Simulation summary

[DFT (r2SCAN)] CsV4O8 (Cm), (001) facet: surface energy per unit area = 0.26 J m⁻²
[RPBE] PbBi8Sc7Te24 (R3m) (remark: on (0001)): potential of zero charge (RPBE) = 0.03 V, RPBE electric double-layer capacitance = 9.9 μF/cm²
[DFT (r2SCAN)] Cu15TaNb4S20 (P-42m): E_form = -0.70 eV/atom
[r2SCAN+rVV10] zirconium disulfide (ZrS2) (Fd-3m): shear modulus G = 31 GPa, Young's modulus of elasticity = 76 GPa
[DFT (r2SCAN)] lithium perrhenate (LiReO4) (P3121): ρ_calc = 4.20 g cm⁻³, energy relative to the most stable decomposition products = 14 meV per atom, atomization energy per atom = 5.40 eV/atom; vs measured: LiReO4 (P-1): density = 4.81 g/cm³
[hybrid DFT (HSE06)] AgPb4V3O12 (P63): average volume per atom = 16.6 Å³/atom
[DFT (r2SCAN)] Cu3TiNb3O11 (R-3c): magnetic moment per atom = 0.00 μ_B/atom
[r2SCAN+rVV10] La3InC24 (P-6m2) (remark: the magnetic order is undecided): site magnetic moment (max.) = 0.06 μB, μ_0M_s = 0.01 T, absolute spin polarisation at the Fermi level = 0.00 %
[r2SCAN+U] Co3AsO8 (C2/m): ρ_calc = 5.10 g cm⁻³, energy relative to the most stable decomposition products = 139 meV per atom
[DFT (r2SCAN)] CaNi4As2 (P42/mnm), H interstitial defect (remark: in a cell of 28 atoms): binding energy (BE) of one additional H atom = 0.06 eV, V(host + one H atom) − V(host) = 3.7 Å³
[r2SCAN+rVV10] Cs2SiSb2 (Ibam): E_form = -0.46 eV/atom
[DFT (r2SCAN)] PdAlO4 (Cmmm): bulk modulus = 213 GPa